{"formula": "CSi7", "sg": "R3m", "xc": "r2SCAN meta-GGA", "volume [Å³/atom]": 17.7}
{"formula": "Sc6Sn2SiTe3", "sg": "C2/m", "xc": "DFT (PBEsol)", "volume [Å³/atom]": 23.8}
{"formula": "Po3Se4S2", "sg": "P1", "xc": "SCAN", "remark": "doubtful: it includes the strain energy of another functional's geometry", "energy of mixing from PoSe2 and PoS2 in the C2/m structure [meV/atom]": 5.129}
{"formula": "CsRbCa2AsSb", "sg": "P4mm", "xc": "DFT (PBEsol)", "static permittivity": 12.2}
{"formula": "CsAgPdO2", "sg": "C2/m", "xc": "mBEEF", "volume [Å³/atom]": 18.8}
{"formula": "Ta2WTi3", "sg": "Amm2", "xc": "DFT (PBEsol)", "volume [Å³/atom]": 16.7}
{"formula": "Sn2Ge7Si3", "sg": "P3m1", "case": "+4.5% shear strain between [1-100] and [11-20]", "xc": "DFT (PBEsol)", "lowest optical phonon at the zone centre (negative if imaginary) [cm⁻¹]": 33.89}
{"formula": "HfTi2Ru3Fe3Ge3", "sg": "Imm2", "xc": "SevenNet-0 (machine-learned potential)", "transverse speed of sound in a polycrystal [km/s]": 1.534, "elastic Debye temperature [K]": 217.4}
{"formula": "LaRh2Zn4", "sg": "I4/mmm", "xc": "DFT (PBEsol)", "remark": "without LO-TO splitting", "top optical phonon [cm-1]": 254}
{"formula": "rutile tin dioxide", "case": "+0.8% uniaxial strain along [110]", "xc": "HSE06 hybrid DFT", "lowest optical phonon at the zone centre (negative if imaginary) [cm⁻¹]": 133.1}
{"formula": "Fr2CuAgS4", "sg": "Amm2", "xc": "AM05+U", "volume [Å³/atom]": 37.9}
{"formula": "HfSi2GeS8", "sg": "Cmm2", "xc": "r2SCAN meta-GGA", "energy of formation [eV/atom]": -0.58}
{"formula": "Ga2AlBSb4", "sg": "P-42m", "xc": "r2SCAN meta-GGA", "bulk modulus [GPa]": 63}
{"formula": "TaVWRu", "sg": "P4mm", "xc": "HSE06 hybrid DFT", "density of states within about 0.2 eV of the Fermi level [states/eV per atom]": 0.263, "mean Fermi velocity [10⁵ m/s]": 4.270, "shear modulus (Hill average) [GPa]": 120.8, "Young's modulus (Hill average) [GPa]": 315.8, "elastic constant C11 [GPa]": 499.2, "elastic constant C12 [GPa]": 159.3}
{"formula": "Ni7Al", "sg": "I4/mmm", "case": "+0.75% biaxial strain in the (100) plane", "xc": "EAM (force field)", "lowest optical phonon at the zone centre (negative if imaginary) [cm⁻¹]": 155.2}
{"formula": "cesium azide (CsN3)", "sg": "R-3m", "xc": "DFT (PBEsol)", "theoretical smallest direct gap [eV]": 4.258}